amorphous Si3N4 with 4.3 NH2 and 4.3 NH per nm², reaction N-H* + Hf(NMe2)4 → N-Hf(NMe2)3* + HNMe2 (first ligand exchange), 1.16 nm² cell / rev-vdW-DF2//r2SCAN+rVV10 (remark: not checked against measurements; one patch of a glass that a learned potential made) / reaction energy ΔE, separated reactants → separated products, at the most favorable site found: -0.98 eV
reaction Al(CH3)(Cp)* → Al(CH3)* + (Cp)* on Al-terminated RuAl(100) / RPBE//rev-vdW-DF2 / forward activation barrier from the adsorbed reactant: 0.42 eV
reaction Ru(acac)2(CO)2(g) → Ru(s) + 3 C2H2(g) + 6 CO(g) + 4 H2(g), acac: acetylacetonate / rev-vdW-DF2 (remark: this method missed its lab check, putting depositions too far uphill) / ΔEel for the reaction: 15.61 eV / ΔG at 200 °C with each gas at 1 bar: 5.59 eV / ΔG at 300 °C with each gas at 1 bar: 3.83 eV / ΔG at 400 °C with each gas at 1 bar: 2.06 eV
amine-functionalized monoclinic HfO2(001) bearing 3.8 bridging NH2 and 3.8 bridging OH groups per square nanometer, surface O atom (bonded to H and 2 Hf, and to Hf of the adsorbate; donating an H bond to O; 0.9 Å below the adsorbate-free surface's top heavy atom) beside the adsorbed product of the step N-H* + HfCl4 → N-HfCl3* + HCl, coverage 0.95 per nm² / HSE06 ΔSCF on r2SCAN+rVV10 geometries (remark: its lab check passed, but had no case like this; the surface is metastable, as it has a lower form; the product may have lower forms) / O 1s core-electron binding energy (CEBE) from the adsorbate-free substrate's vacuum level on a scale anchored to one measured line: 536.43 eV / EB(O 1s) − EB(substrate O 1s): 1.74 eV